* I4/mmm La2O2Te(102) on P63/mmc Li3P(10-10): r2SCAN+rVV10 work of separation per unit area 0.890 J m⁻², minimum interfacial distance 1.80 Å, interfacial dipole 0.123 eV
* η′-Cu₆Sn₅(100) with a bcc Na(110) overlayer: r2SCAN+rVV10 work of separation per unit area 1.21 J m⁻², minimum interfacial distance 2.76 Å, contact potential difference Φ(Na) − Φ(Cu₆Sn₅) -1.67 eV